Computed values

When Sb substituting for Cu in CaCu2O3 [Pmmn] (1 in 16) is calculated with DFT-LDA (remark: doubtful: it includes the strain energy of another functional's geometry), the substitution energy E_sub is 0.1 eV.
We ran HSE on a Fe-on-In substitution in In2 O7 Si2 [Fd-3m] (1 in 8) (remark: doubtful: it includes the strain energy of another functional's geometry) and found that its substitution energy E_sub is 0.1 eV.
We ran PET-OMAD-S (machine-learned potential) on Ge substituting for Sb (next to 1 Ga and 3 In) in In6Ga2As5Sb3 [Pm] (1 in 6) and found that its substitution energy E_sub is 0.6 eV.
When a C-on-N substitution in Ag1 Ba2 Ir1 N1 [P4/mmm] (1 in 6) is calculated with r2SCAN+D3(BJ)-ATM+SOC (remark: doubtful: it includes the strain energy of another functional's geometry), the substitution energy E_sub is 1.4 eV.